Simulation summary

[DFT-r2SCAN] Ti5Mn4Pt (P4/mmm): plasma frequency ωp = 3.15 eV, root-mean-square Fermi velocity = 3.36 ×10⁵ m/s, ρλ = 18.2 ×10⁻¹⁶ Ω m², lowest plasma frequency ωp = 1.57 eV, maximum plasma frequency = 3.70 eV, resistivity–mean free path product along the best axis = 13.3 ×10⁻¹⁶ Ω m²